CO on dehydrated amorphous SiO2 with strained, exposed Si and 1.4 free OH/nm², adsorbed without dissociation, 0.69/nm²
functional: rev-vdW-DF2//r2SCAN+rVV10
remark: the same calculation in r2SCAN+rVV10 missed its lab check; one small patch, and a learned potential made the glass; the surface is metastable, as it has a lower form; at best metastable, as a reacted form is lower in r2SCAN+rVV10
adsorption energy (negative if bound): -0.23 eV

zirconium (Zr) [P63/mmc], C_i at the I2 fault lying in the (0001) plane
functional: PBEsol on r2SCAN geometries
remark: not checked against measurements
segregation energy (on the lowest site in the fault, negative if bound): -0.004 eV

an isolated pair of neutral Li and Al atoms, lowest electronic state found, relative to the separate atoms
functional: scalar-relativistic ωB97M-V
remark: not checked against measurements
interaction energy (0.6 Å apart): 88.73 eV
interaction energy (0.7 Å apart): 54.13 eV
interaction energy (0.8 Å apart): 34.46 eV
interaction energy (0.9 Å apart): 22.99 eV
interaction energy (1 Å apart): 16.04 eV
interaction energy (1.1 Å apart): 11.59 eV

one Fe atom on free-standing monolayer 1H-MoS2 with three empty S columns about one ring, where it lands, in a periodic sheet of 75 atoms
functional: r2SCAN+rVV10
highest filled level relative to the vacuum (on the atom's side): -5.64 eV
lowest empty level relative to the vacuum (on the atom's side): -5.17 eV

baddeleyite (zirconium dioxide), Ti_i diffusion, path: the lowest for long-range travel along one line, charge +4
functional: HSE06
remark: a rival form or path lies close; not checked against measurements
lowest principal value of the saddle's elastic dipole less the ground state's orientation average (positive if it expands the crystal): -7.7 eV
middle principal value of the saddle's elastic dipole less the ground state's orientation average (positive if it expands the crystal): 10.2 eV
highest principal value of the saddle's elastic dipole less the ground state's orientation average (positive if it expands the crystal): 22.6 eV

F-terminated Si(100)-(2×1) (one F per dimer atom), reacted ZrCl4 (split into Cl3FZr (with F from the slab, on F) and Cl (on Si)), adsorbed at a surface density of 0.85 × 10¹⁴ per cm²
functional: r2SCAN on r2SCAN+rVV10 geometries
remark: other products may be lower
shift of the vacuum level by the adsorbate (relative to the adsorbate-free surface): 0.20 eV

freestanding (010)-oriented Hf0.5Zr0.5O2 thin film 6 cation layers thick, cut from the ferroelectric orthorhombic Pca2_1 phase, P ∥ c, alternating Hf/Zr planes, 4 H2O(ads)/27 Å² on each face
functional: r2SCAN+rVV10
remark: not checked against measurements; some molecules are loosely bound and turn easily; sensitive to the arrangement of H; the k-mesh can miss a band edge
ionisation energy (mean of both faces): 7.74 eV
electron affinity (mean of both faces): 3.20 eV
calculated band gap (counting any surface states): 4.54 eV

Pca21-phase Hf0.5Zr0.5O2 doped with 3.12% Y and 3.12% Ga (cation-site basis) and containing 1.56% compensating O vacancies (O-site basis), unstressed, disorder represented by a single Hf15Zr15YGaO63 quasirandom cell
functional: HSE06
remark: not checked against measurements
calculated band gap (counting any defect levels): 5.14 eV

Pt3Ti [Pm-3m], SESF on the (111) plane, two neighbouring planes each slipped by 1/3[-1-12]
functional: LDA on r2SCAN geometries
remark: the same calculation in r2SCAN missed its lab check
fault energy: -80.3 mJ/m²

m-hafnia, oxygen-site nitrogen adjacent to the lithium interstitial, lowest-energy configuration for each charge state
functional: HSE06
remark: not checked against measurements
relaxation volume (charge 0): 4.1 Å³
slope of the formation energy with tensile biaxial strain in the (001) plane (charge 0): -75 meV/%
slope of the formation energy with tensile strain under uniaxial stress along [100] (charge 0): -53 meV/%

a shorted capacitor of polar (Pca21) ZrO2 (001) between V(110) electrodes, 8 cation planes thick, bcc V strained to fit the film, abrupt single-domain model, polarization counted from cubic fluorite, planes counted from the interface that the polarization points away from
functional: r2SCAN+rVV10
remark: not checked against measurements
density of states at the Fermi level in cation plane 1: 0.15 per eV per cation
density of states at the Fermi level in cation plane 2: 0.014 per eV per cation
density of states at the Fermi level in cation plane 3: 0.0014 per eV per cation
density of states at the Fermi level in cation plane 4: 0.00054 per eV per cation
density of states at the Fermi level in cation plane 5: 0.0019 per eV per cation
density of states at the Fermi level in cation plane 6: 0.021 per eV per cation

adsorbate-free Mo(110) surface, ordered monolayer of the thiol C12H10S (R-SH → RS* + ½ H2, R = biphenyl-4-yl), surface density 4.77 molecules per nm², 2 in each cell
functional: optB88-vdW on rev-vdW-DF2 geometries
remark: not checked against measurements; noisy by about 0.05 eV
work function of the uncoated surface: 4.85 eV